First-principles data

DFT (r2SCAN) gives monoclinic MgHf2Au6 intermetallic (No. 12) an occupation n_5d per Hf atom of 3.2, a DOS-weighted average of E − EF over occupied Hf 5d states of -3.10 eV, an occupation n_5d per Au atom of 9.6 and a DOS-weighted average of E − EF over occupied Au 5d states of -5.14 eV.

DFT (r2SCAN) predicts that orthorhombic Ca3CuAu6Ge4 (calcium copper gold germanide) (No. 44) (remark: metallic, and in good metals electrons carry most of the heat) has a K/G of 3.37, a speed of longitudinal sound waves of 3.46 km s⁻¹, a shear-wave speed cs of 1.60 km s⁻¹, a mean sound speed of 1.80 km s⁻¹, a T_Debye of 199 K and a theoretical minimum κL of 0.51 W/mK.

DFT (r2SCAN) gives trigonal LiYMgCl6 (lithium yttrium magnesium chloride) (No. 163) a ΔEf of -2.3 eV/atom.

DFT (r2SCAN) predicts that rhombohedral Sc4NiRh2Zn intermetallic (No. 166) has an elastic tensor component C11 of 185 GPa, an elastic tensor component C12 of 93.5 GPa, an elastic tensor component C13 of 87.0 GPa, an elastic tensor component C33 of 187 GPa, an elastic tensor component C44 of 47.3 GPa and an elastic tensor component C14 of -4.3 GPa.

DFT (r2SCAN) predicts that orthorhombic YCoGa2 intermetallic (No. 65) has an average Bader charge of Y of 1.71 e, an average Bader charge of Co of -0.68 e and an average Bader charge of Ga of -0.51 e.

DFT (r2SCAN) predicts that Ba2Sr6RhAu (Fm-3m) has an occupation n_5p per Ba atom of 6.0, a DOS-weighted average of E − EF over occupied Ba 5p states of -14.93 eV, an occupation n_4d per Rh atom of 9.2, a DOS-weighted average of E − EF over occupied Rh 4d states of -1.67 eV, an occupation n_5d per Au atom of 9.9 and a DOS-weighted average of E − EF over occupied Au 5d states of -4.69 eV.

DFT (r2SCAN) predicts that Li3CuO3 (P42/mnm) has an average Bader charge of Li of 0.89 e, an average Bader charge of Cu of 1.19 e and an average Bader charge of O of -1.28 e.

DFT (r2SCAN) predicts that hexagonal YZrRh intermetallic (No. 189) has a CIELAB lightness L* of 71, a colour parameter a* of 4, a b* value of -4 and a CIELAB chroma of 6.